Simulation summary

Task: estimate the GGA-PBEsol result for (Mg, Ta)-codoped GaN in the rocksalt structure (16.7% and 8.33% of cation sites, respectively) (fully relaxed Ga$_{36}$Mg$_8$Ta$_4$N$_{48}$ supercell, one special quasi-random structure) (remark: the same calculation in r2SCAN+rVV10 missed its lab check).
Answer: energy referenced to the wurtzite polymorph 510.6 meV per formula unit

Q: What does DFT-LDA give for (B, Lu)-codoped AlN in the rocksalt structure (16.7% and 16.7% of cation sites, respectively) (fully relaxed Al$_{32}$B$_8$Lu$_8$N$_{48}$ supercell, one special quasi-random structure) (remark: the same calculation in r2SCAN+rVV10 missed its lab check)?
A: The energy referenced to the wurtzite polymorph is 262.9 meV per formula unit.

Q: What does HSE06 on r2SCAN+rVV10 geometries give for ZnO in the flat-layer P6_3/mmc-type hexagonal structure (planarity imposed), cation sites 2.08% occupied by Ce and 2.08% vacant for charge neutrality (fully relaxed Zn$_{46}$CeO$_{48}$ supercell, one special quasi-random structure) (remark: not checked against measurements)?
A: The energy referenced to the wurtzite polymorph is 134.5 meV per formula unit.

Task: estimate the r2SCAN meta-GGA result for layered hexagonal GaN co-doped with 16.7 cat% Be and 16.7 cat% Si, held flat (fully relaxed Ga$_{32}$Be$_8$Si$_8$N$_{48}$ supercell, one special quasi-random structure) (remark: not checked against measurements).
Answer: energy referenced to the wurtzite polymorph 490.3 meV per formula unit